gaseous SiEtCl2⁺ (singlet, cation of: dichloro(ethyl)silicon) was studied in ωB97X-D3(BJ), where its r(Si-C) (center to ligand) equals 1.823 Å, its r(Si-Cl) (center to ligand) equals 1.958 Å, its smallest C–Si–Cl bond angle equals 121 deg, its widest C–Si–Cl angle equals 122 deg and its θ_Cl-Si-Cl equals 117 deg.
Within r2SCAN, an O atom (neighbours Ga at 1.87 Å (which has 3 O), Zn at 2.02 Å (4 O), In at 2.22 Å (5 O), In at 2.31 Å (6 O); 2.91 Å from the defect) at interstitial H (charge -1; as H on metal; nearest metals Ga at 1.5 Å, In at 2.3 Å, In at 2.9 Å, In at 3.1 Å and In at 3.3 Å) in amorphous In-Ga-Zn oxide (In:Ga:Zn = 2:1:1) (remark: not checked against measurements; a learned potential made the glass; usually not the lowest form at this charge; includes a lasting rearrangement of the glass; without the cell's charged background, about 0.2 eV higher per unit of positive charge; with the core hole its sign may differ) is found to have an initial-state O 1s core-level binding energy shift relative to the O average in the defect-free film of 0.59 eV and an initial-state O 1s core-level binding energy shift relative to the same atom in the defect-free structure of 0.62 eV.
ZrCl4 on the fully Si–H terminated Si(111) surface (molecularly adsorbed at 0.87 per nm²) was studied in rev-vdW-DF2//r2SCAN+rVV10 (remark: not checked against measurements), where its electronic adsorption energy ΔE_ads, exothermic negative equals -0.36 eV.
the silylation channel of the gas-phase CuCl + SiHCl3 reaction leading to Cu(SiCl3) + HCl was studied in ωB97M-V//ωB97X-D3(BJ) (remark: not checked against measurements), where its ΔH‡(298 K) relative to separated reactants on the singlet surface equals 85.8 kJ mol⁻¹.